Computed values

[AMSET without the carriers' screening of phonons (r2SCAN's bands fitted to HSE06's, with spin-orbit coupling)] RbSnSb (space group P6_3mc), temperature: 600, bands: hse06, carriers: electrons, doping: 19: mobility of electrons at 600 K by AMSET = 328 cm²/(V s), mobility of electrons at 600 K by AMSET along the second-best axis = 378 cm²/(V s), share of polar phonons in the pure crystal's scattering of electrons at 600 K = 91 %, rate at which polar phonons scatter electrons in the pure crystal at 600 K = 37.2 per ps, mobility with 10¹⁹ electrons per cm³ at 600 K by AMSET = 187 cm²/(V s), conductivity with 10¹⁹ electrons per cm³ at 600 K by AMSET = 300 S/cm
[AMSET without the carriers' screening of phonons (r2SCAN's bands fitted to HSE06's, with spin-orbit coupling)] Tl2SiTe2Se (space group P2_1/c), temperature: 600, bands: hse06, carriers: electrons, doping: 19: mobility of electrons at 600 K by AMSET = 13 cm²/(V s), mobility of electrons at 600 K by AMSET along the second-best axis = 8 cm²/(V s), share of polar phonons in the pure crystal's scattering of electrons at 600 K = 95 %, rate at which polar phonons scatter electrons in the pure crystal at 600 K = 210.1 per ps, mobility with 10¹⁹ electrons per cm³ at 600 K by AMSET = 12 cm²/(V s), conductivity with 10¹⁹ electrons per cm³ at 600 K by AMSET = 20 S/cm
[AMSET without the carriers' screening of phonons (r2SCAN's bands fitted to HSE06's, with spin-orbit coupling)] In2Se3 (space group C2), temperature: 600, bands: hse06, carriers: electrons, doping: 19: mobility of electrons at 600 K by AMSET = 20 cm²/(V s), mobility of electrons at 600 K by AMSET along the second-best axis = 21 cm²/(V s), share of polar phonons in the pure crystal's scattering of electrons at 600 K = 90 %, rate at which polar phonons scatter electrons in the pure crystal at 600 K = 196.6 per ps, mobility with 10¹⁹ electrons per cm³ at 600 K by AMSET = 20 cm²/(V s), conductivity with 10¹⁹ electrons per cm³ at 600 K by AMSET = 31 S/cm
[AMSET without the carriers' screening of phonons (r2SCAN's bands fitted to HSE06's, with spin-orbit coupling)] Na2AgSb (space group Cmcm), temperature: 600, bands: hse06, carriers: electrons, doping: 19: mobility of electrons at 600 K by AMSET = 37 cm²/(V s), mobility of electrons at 600 K by AMSET along the second-best axis = 39 cm²/(V s), share of polar phonons in the pure crystal's scattering of electrons at 600 K = 95 %, rate at which polar phonons scatter electrons in the pure crystal at 600 K = 112.7 per ps, mobility with 10¹⁹ electrons per cm³ at 600 K by AMSET = 33 cm²/(V s), conductivity with 10¹⁹ electrons per cm³ at 600 K by AMSET = 53 S/cm